{"compound": "CaIn2Si2O8", "space_group": "P2_1/c", "method": "r²SCAN", "effective electron mass in the b direction [m_e]": 0.45, "electron m* at 15° relative to [101] [m_e]": 0.46, "electron m* at 20° relative to [10−1] [m_e]": 0.51}
{"compound": "CsCaDyBr6", "space_group": "P-31c", "method": "r²SCAN+rVV10", "effective mass of electrons in the (001) plane [m_e]": 5.4, "electron effective mass along [001] [m_e]": 11}
{"compound": "K3Sm2YSe6", "space_group": "C2/m", "method": "r²SCAN+rVV10", "effective electron mass in the b direction [m_e]": 0.47, "effective mass of electrons along the crystallographic a axis [m_e]": 0.47, "out-of-plane (⊥ ab) electron effective mass m* [m_e]": 0.73}
{"compound": "ThB4O8", "space_group": "C2/c", "method": "r²SCAN", "electron effective mass along [001] [m_e]": 4.3, "effective electron mass in the b direction [m_e]": 5.4}
{"compound": "FeSb2O3Br2", "space_group": "P-1", "method": "r²SCAN+U+rVV10", "electron m* at 9° relative to [1−10] [m_e]": 0.49, "electron m* at 18° relative to [110] [m_e]": 0.76, "me* (8° from c*) [m_e]": 1.9}
{"compound": "Rb3La3NpO8", "space_group": "R-3m", "method": "r²SCAN", "effective mass of electrons in the (001) plane [m_e]": 3.0, "electron effective mass along [001] [m_e]": 9.8}
{"compound": "BaLu2Te4", "space_group": "Pnma", "method": "r²SCAN+rVV10", "effective electron mass in the b direction [m_e]": 0.20, "electron effective mass along [001] [m_e]": 0.56, "effective mass of electrons along the crystallographic a axis [m_e]": 0.97}
{"compound": "Ge3S2Cl2", "space_group": "C2/m", "method": "r²SCAN+rVV10", "effective electron mass in the b direction [m_e]": 0.24, "electron effective mass along [001] [m_e]": 0.24, "conduction-band effective mass along the bc-plane normal [m_e]": 0.69}
{"compound": "GdRuO4", "space_group": "C2/c", "method": "r²SCAN", "effective electron mass in the b direction [m_e]": 2.4, "electron eff. mass (5° off the (100) normal) [m_e]": 3.2, "electron m* at 5° relative to the c axis [m_e]": 6.1}
{"compound": "Li2AgPbF8", "space_group": "Cmmm", "method": "r²SCAN", "effective mass of electrons along the crystallographic a axis [m_e]": 27}
{"compound": "C16H14S2", "space_group": "P-1", "method": "r²SCAN+rVV10", "effective mass of electrons along the crystallographic a axis [m_e]": 0.46, "me* at 2° from b [m_e]": 5.9}
{"compound": "C6H14ClNO", "space_group": "P2_1", "method": "r²SCAN+rVV10", "electron m* at 7° relative to [10−1] [m_e]": 0.88, "effective electron mass in the b direction [m_e]": 1.4, "electron m* at 23° relative to [101] [m_e]": 1.8}